DFT results

- SrFeRhP₂ (space group I4̄m2): DFT (r2SCAN) enthalpy of formation -0.90 eV per atom
- FeRh₄Pt (space group P4/mmm): DFT (r2SCAN) enthalpy of formation -0.05 eV per atom